DFT results

| formula | symmetry | system | method | remark | change of the net moment by a vacancy [μB] |
|---|---|---|---|---|---|
| Pm₂Ti₂O₇ | Fd3̄m | neutral vacancy on the O sublattice | r2SCAN meta-GGA | 4f moments left out | 0.00 |
| Nd₂AgHg₃ | Fmmm | neutral vacancy on the Hg sublattice | r2SCAN meta-GGA | 4f moments left out | -0.27 |
| Sr₂PbHfSi₂O₁₀ | P1̄ | neutral vacancy on the O sublattice | r2SCAN meta-GGA | - | 0.00 |
| Li₅AlSiSe₂ | P3̄m1 | neutral vacancy on the Se sublattice | r2SCAN meta-GGA | - | 0.00 |
| La₃WO₇ | P2₁/m | neutral vacancy on the O sublattice | r2SCAN+U | - | 2 |
| Sc4AlN3 | P63/mmc | neutral Al vacancy | r2SCAN meta-GGA | - | 0.00 |
| Ba₂Y₃Te₆ | C2/m | neutral vacancy on the Te sublattice | r2SCAN+rVV10 | - | 0.00 |
| Fe₂Pt₅ | C2/c | neutral vacancy on the Fe sublattice | r2SCAN meta-GGA | - | -2.77 |
| Al2VS4 | P-3m1 | neutral V vacancy | r2SCAN+rVV10 | - | 1.78 |
| Ba₂NiNbO₆ | P6₃/mmc | neutral vacancy on the O sublattice | r2SCAN+U | - | 0.00 |
| Na₂HfMoO₆ | P2₁/c | neutral vacancy on the O sublattice | r2SCAN meta-GGA | - | 0.00 |
| Ir₂Si | Fm3̄m | neutral vacancy on the Ir sublattice | r2SCAN meta-GGA | - | 0.00 |
| CdIn₄As₄Se | R3m | neutral vacancy on the Se sublattice | r2SCAN+rVV10 | - | 0.00 |
| RbZnHTe | P2₁/m | neutral vacancy on the Zn sublattice | r2SCAN+rVV10 | - | 0.00 |
| Ta₂CoRu | Fm3̄m | neutral vacancy on the Co sublattice | r2SCAN meta-GGA | - | -7.92 |
| CaRhTe3 | P21/c | neutral Ca vacancy | r2SCAN meta-GGA | - | 0.00 |
| Ca₂Ge₇O₁₆ | P4̄b2 | neutral vacancy on the Ge sublattice | r2SCAN meta-GGA | - | 0.00 |
| SrLaNiTaO6 | Pc | neutral O vacancy | r2SCAN+U | - | 0.00 |
| Sr₃Bi₄Sb₂O₁₈ | P321 | neutral vacancy on the O sublattice | r2SCAN+rVV10 | - | 0.00 |
| MgZnO2 | Pmc21 | neutral O vacancy | r2SCAN meta-GGA | - | 0.00 |
| NaSr4SnSe4 | I-4 | neutral Se vacancy | r2SCAN meta-GGA | - | 0.00 |
| Cs₂CuNbTe₄ | Fddd | neutral vacancy on the Cu sublattice | r2SCAN+rVV10 | - | 0.00 |
| TaPd₃ | P6₃/mmc | neutral vacancy on the Pd sublattice | DFT-LDA | - | 0.00 |
| TiNb₇N₁₂ | Pmm2 | neutral vacancy on the N sublattice | r2SCAN meta-GGA | - | 0.00 |